With HSE06 ΔSCF on r²SCAN+rVV10 geometries, we obtain for a surface F atom (bonded to Hf; 0.5 Å below the adsorbate-free surface's top heavy atom; one of 2 alike) beside intact adsorbed CoCp(CO)2 on surface-fluorinated (-111)-oriented monoclinic HfO2 (fluorine areal density 18.3 nm⁻²) (surface coverage 0.76 nm⁻²) (remark: its lab check passed, but had no case like this; the surface is metastable, as it has a lower form; a bond of the surface opens; less sure, as electrons probably drifted into a level that the hole pulls down) a F 1s binding energy (referenced to the vacuum level of the adsorbate-free surface, calibrated to one measured line) of 691.14 eV.